Simulation summary

Within r2SCAN, Ni3Sn4 (C2/m) (Ni3Sn4-type structure, axes b < c < a, β = 105°, in tension along [001], other stresses relaxed) is found to have a transverse strain (perpendicular to the load and to [010], at 11.2% tensile strain) of -1.9 % and a transverse strain (perpendicular to the load and to [010], at 12.5% tensile strain) of -2.9 %. RuSi (Pm-3m) (in tension along [211], other stresses relaxed) was studied in r2SCAN (remark: past the first instability in r2SCAN), where its transverse strain (perpendicular to the load and to [01-1], at 22.5% tensile strain) equals -4.3 %, its transverse strain (perpendicular to the load and to [01-1], at 25% tensile strain) equals -4.5 % and its transverse strain (perpendicular to the load and to [01-1], at 27.5% tensile strain) equals -4.8 %. Ru (Fm-3m) (in compression along [111], other stresses relaxed) was studied in r2SCAN (remark: past the first instability in r2SCAN), where its transverse strain (perpendicular to the load and to [1-10], at 6% compressive strain) equals 1.4 %, its transverse strain (perpendicular to the load and to [1-10], at 8% compressive strain) equals 2.1 %, its transverse strain (perpendicular to the load and to [1-10], at 10% compressive strain) equals 3.0 %, its transverse strain (perpendicular to the load and to [1-10], at 12% compressive strain) equals 4.0 %, its transverse strain (perpendicular to the load and to [1-10], at 14% compressive strain) equals 5.5 % and its transverse strain (perpendicular to the load and to [1-10], at 15% compressive strain) equals 6.5 %. InAs (F-43m) (in tension along [210], other stresses relaxed) was studied in r2SCAN, where its transverse strain (along [001], at 15% tensile strain) equals -8.0 %, its transverse strain (along [001], at 17.5% tensile strain) equals -9.8 %, its transverse strain (along [001], at 20% tensile strain) equals -11.8 %, its transverse strain (along [001], at 22.5% tensile strain) equals -14.2 %, its transverse strain (along [001], at 24% tensile strain) equals -16.0 % and its transverse strain (along [001], at 25% tensile strain) equals -17.2 %.